First-principles data

tetragonal BaTaRuAs2 (I-4m2), Ga on the As site, substitution level 1/10; MS0; density of states within about 0.4 eV of the Fermi level 0.445 states/eV per atom
monoclinic Sc5Fe (C2/m), (100) slab, 5.1-Å-thick slab; DFT-PBEsol; calculated band gap 0.00 eV
trigonal InAl2PSb2 (P3m1), neutral Al-on-P antisite, relative to the pure elements, supercell of 54 atoms; r2SCAN+SOC (remark: doubtful: it includes the strain energy of another functional's geometry); formation energy 2.15 eV
rhombohedral Sc2IrNi3 (R-3m); PET-OMat-S (machine-learned potential); elastic constant C44 64.46 GPa; Poisson's ratio (Hill average) 0.317; longitudinal speed of sound in a polycrystal 5.255 km/s; transverse speed of sound in a polycrystal 2.720 km/s; elastic Debye temperature 372.2 K
trigonal V4Au2CN (P-3m1), (10-10) slab, 10.1-Å-thick slab; hybrid DFT (HSE06); work function 3.56 eV
tetragonal V3Ga2 (P4/mbm), (100) slab, 13.0-Å-thick slab; HISS (remark: doubtful: it includes the strain energy of another functional's geometry); surface energy 2.71 J/m²
rhombohedral CdInSbS (R3m), (11-20) slab, 4.4-Å-thick slab; hybrid DFT (HSE06); calculated band gap 2.64 eV
hexagonal La3Pt2NiZn3 (P-62m), neutral Pt-on-Zn antisite, 27-atom supercell; DFT (r2SCAN); mean outward shift of the defect site's first shell of neighbours 0.093 Å; largest shift of a host atom 0.144 Å
tetragonal Mg5Zr4 (I4/mmm), (101) slab, 7.6-Å-thick slab; r2SCAN+SOC (remark: doubtful: it includes the strain energy of another functional's geometry); surface energy 1.44 J/m²
monoclinic Y4P4TeSe3 (Cm); DFT (r2SCAN); energy of mixing from YPSe and YPTe in the P21/m structure 25.06 meV/atom
tetragonal FeCoZn (I4mm), (100) slab, 11.4-Å-thick slab; hybrid DFT (HSE06); net magnetic moment 1.62 μB per atom
double perovskite Sr2GdRuO6; HISS (remark: not the ground state); calculated widest gap near the Fermi level 3.245 eV; calculated gap between filled and empty levels 3.245 eV; largest spin moment on one atom 6.912 μB